Task: estimate the hybrid DFT (HSE06) result for an O vacancy with added 2 H near the interface of monoclinic HfO2(001) on amorphous SiO2 (2.0 Å into the amorphous SiO2 from interface 1) (remark: one site in one model; a nearby site is lower; a lower state of another sort isn't counted; not checked against measurements).
Answer: binding energy (positive if bound) relative to 2 separate atoms of interstitial H 3.2 Å into the amorphous SiO2 (Fermi level at the CBM of monoclinic HfO2) 0.46 eV